Calculated properties

Within DFT-r2SCAN, monoclinic Sr₂Pb₄Te₃Se₃ (space group C2/m, No. 12) is found to have a ΔE_mix vs. Immm SrPb₂Te₃ and Immm SrPb₂Se₃ of 18.36 meV/atom.